Computed values

MnCo2Ge (space group Fm-3m), +0.8% biaxial strain in the (001) plane
functional: r2SCAN meta-GGA
reflectivity at 589 nm: 41.88 %
n(589 nm): 4.161
extinction coefficient k at 589 nm: 1.415
n(193 nm): 1.875
extinction coefficient k at 193 nm: 1.741

Cd3 Cl3 P1 (space group Pm, monoclinic)
functional: HSE06 hybrid DFT
bulk modulus: 20 GPa

C4H4N8 (space group P21/c, monoclinic), at 1 GPa
functional: rVV10
electron band mass: 1.55 m₀

Hg2 Pb1 S1 Te2 (space group Imm2, orthorhombic), on the lattice of PbCd2STe2
functional: r2SCAN meta-GGA
mean nearest-neighbour (NN) spacing: 2.765 Å
average of the 4 shortest interatomic distances from the Hg site: 2.784 Å

As2 O1 S2 (space group P4/nmm, tetragonal)
functional: rVV10
ΔH_f: -0.4 eV/atom

Co6 Ta5 W1 (space group Immm, orthorhombic)
functional: r2SCAN meta-GGA
remark: doubtful: a missing or small moment may come from starting with too little spin, or none
mean atomic volume: 14 Å3/atom

Ba5In (space group P4/mmm), +2% uniaxial strain along [100], other dimensions held
functional: DFT-LDA
average DOS within approximately ±0.2 eV of the Fermi level: 1.280 states/eV per atom

Sb6 Se3 Te1 (space group Pm, monoclinic), +3.6% biaxial strain in the (100) plane, other dimensions held
functional: SOGGA
calculated bandgap: 0.0 eV

Ge1 O3 Sn1 (space group Cmcm, orthorhombic)
functional: N12-SX
remark: doubtful
calculated minimum direct energy gap: 0.999 eV

Y4Au3Zn (space group P4/mmm), -1% biaxial strain in the (001) plane
functional: HSE06 hybrid DFT
mean atomic volume: 23 Å3/atom

Br1 I3 La2 O4 Y2 (space group I4mm, tetragonal)
functional: MACE-MPA-0+D3(BJ) (machine-learned potential)
remark: without LO-TO splitting
ω_max(Γ): 538 cm-1

Ba3 Ge1 Se4 (space group P4/mmm, tetragonal), on the lattice of Ba3GeS4
functional: DFT (PBEsol)
orientationally averaged effective hole mass (harmonic average): 0.257 m₀
median energy of optical transitions: 3.483 eV

Li2HfSSe2 (space group C2/m)
functional: HSE06 hybrid DFT
calculated bandgap: 1.6 eV

Ag2 Mg2 Sr1 (space group I4/mmm, tetragonal)
functional: PET-OMat-S (machine-learned potential)
shear modulus (VRH average): 14.05 GPa
modulus of elasticity (Hill average): 37.44 GPa
elastic stiffness constant C11: 45.99 GPa
elastic stiffness constant C12: 29.59 GPa
elastic stiffness constant C13: 32.63 GPa
elastic stiffness constant C33: 58.37 GPa

delafossite CuInO2 (space group R-3m), +2.25% shear strain between [0001] and [11-20]
functional: HSE06 hybrid DFT
calculated minimum direct energy gap: 2.646 eV
energy relative to the unstrained structure: 0.417 meV atom⁻¹
τ_shear: 0.434 GPa

Rb2 Sn1 Te4 Zn1 (space group I-42m, tetragonal), -0.5% uniaxial strain along [001]
functional: HSE06 hybrid DFT
calculated minimum direct energy gap: 1.929 eV
orientationally averaged effective hole mass (harmonic average): 0.680 m₀
energy relative to the unstrained structure: 0.151 meV atom⁻¹
applied uniaxial stress (σ > 0 for tension): -0.237 GPa